{"compound": "Rb2LiAsO4", "space_group": "P21", "method": "HSE06", "calculated max. energy gap near E_F [eV]": 5.609, "calculated occupied-unoccupied gap [eV]": 5.609}
{"compound": "GeSi3", "space_group": "P3m1", "system": "B substituting for Si (site 3 of 6), 1 in 24", "method": "HSE06", "remark": "doubtful: it includes the strain energy of another functional's geometry", "substitutional energy [eV]": 1.11}
{"compound": "Ir3RhSi4", "space_group": "Pm", "method": "HSE06", "N(E) within ~0.4 eV of E_F [states/eV per atom]": 0.191}
{"compound": "GaAl6PAs6", "space_group": "R3m", "system": "neutral native aluminum interstitial (Al_i), 42-atom supercell, elemental reference states", "method": "HSE06", "remark": "doubtful: it includes the strain energy of another functional's geometry", "formation energy E_f [eV]": 3.37}
{"compound": "Sc3MnC3 (001)", "space_group": "Cmcm", "system": "11.7 Å thick film", "method": "PET-OMat-S (machine-learned potential)", "surface energy σ [J/m^2]": 1.27}
{"compound": "LaNi2GeN", "space_group": "C2/c", "system": "neutral N vacancy, 30-atom cell", "method": "HSE12s", "N(E) within ~0.4 eV of E_F [states/eV per atom]": 0.366}
{"compound": "Ca4Mg", "space_group": "P-421c", "system": "(110) surface, 9.9 Å film", "method": "GGA-PBEsol", "vacuum work function [eV]": 2.67}
{"compound": "Mg2Pb2Se3Te", "space_group": "P1", "system": "neutral Mg vacancy (next to 5 Se and 1 Te), 32-atom cell, from the pure elements", "method": "r²SCAN", "formation energy E_f [eV]": 3.31}
{"compound": "MnGaSi (110)", "space_group": "I4/mmm", "system": "8.3 Å thick film", "method": "r²SCAN", "remark": "doubtful", "N(E) within ~0.2 eV of E_F [states/eV per atom]": 0.376, "spin polarization near E_F [%]": 1.96, "largest local magnetic moment (spin contribution) [μ_B]": 3.263}
{"compound": "K3InBr4", "space_group": "I4/mmm", "method": "HSEsol", "calculated band gap [eV]": 2.88}
{"compound": "Zr3Mo3N4", "space_group": "R32", "system": "vanadium-for-zirconium substitution, 1 out of 12", "method": "r2SCAN+rVV10+SOC", "remark": "doubtful: it includes the strain energy of another functional's geometry", "substitutional energy [eV]": 1.11}
{"compound": "Mo5Si3", "space_group": "C2/c", "system": "Ga substituting for Si (next to 8 Mo and 2 Si), 1 in 12", "method": "r²SCAN", "lattice parameter a [Å]": 10.84, "lattice parameter b [Å]": 9.665, "cell parameter along the c axis [Å]": 4.897, "average of the 10 shortest interatomic distances from the doping site [Å]": 2.600, "volume change per atom [%]": 0.562}
{"compound": "Ca2LaBiO6 (11-20)", "space_group": "R-3", "system": "6.0 Å thick film", "method": "SOGGA", "remark": "doubtful: it includes the strain energy of another functional's geometry", "surface energy σ [J/m^2]": 0.97}
{"compound": "Co7Ni", "space_group": "Fm-3m", "system": "iridium-for-cobalt substitution (Ir_Co) (next to 12 Co), 14.3% Ir doping", "method": "LDA", "N(E) within ~0.4 eV of E_F [states/eV per atom]": 1.529, "spin polarization near E_F [%]": -12.94, "total spin moment per cell [μ_B]": 8.051, "largest local magnetic moment (spin contribution) [μ_B]": 1.189}
{"compound": "Y6MnSn2", "system": "(10-10) slab, film thickness ~14 Å, plane indexed on the ordered lattice, Ge replacing the outermost Sn atoms", "method": "GGA-PBEsol", "mean nearest-neighbour distance [Å]": 2.967, "z_max − z_min of the atomic positions [Å]": 12.00, "nearest-neighbour distance from a substitution site to the rest of the slab [Å]": 2.882}
{"compound": "TaVGe (100)", "space_group": "P4/nmm", "system": "3.6 Å thick film", "method": "GGA-PBEsol", "N(E) within ~0.2 eV of E_F [states/eV per atom]": 1.027}